Computed values

The reaction N-SiH2(NEt2)* + NH2 → N-SiH(NH2)(NEt2)* + H (ligand's substitution by a radical; following N-H* + SiH2(NEt2)2 → N-SiH2(NEt2)* + HNEt2; the grafted Si is bonded to one NH of the surface) on β-Si3N4(0001) with 6.0 NH2 and 6.0 NH per nm² (1.50 nm² cell) was studied in transition-state theory on HSE06-D3(BJ)//r2SCAN+rVV10 with a CCSD(T) cluster correction (remark: not checked against measurements; a barrierless path may exist; a higher saddle may lie on the way; a lower path may exist), where its base-10 logarithm of the per-site rate (s⁻¹, per free site) of barrier crossing from the gas at 1 Torr and 100 °C equals -1.5, its base-10 logarithm of the per-site rate (s⁻¹, per free site) of barrier crossing from the gas at 1 Torr and 200 °C equals -0.6, its base-10 logarithm of the per-site rate (s⁻¹, per free site) of barrier crossing from the gas at 1 Torr and 300 °C equals -0.1 and its base-10 logarithm of the per-site rate (s⁻¹, per free site) of barrier crossing from the gas at 1 Torr and 400 °C equals 0.3.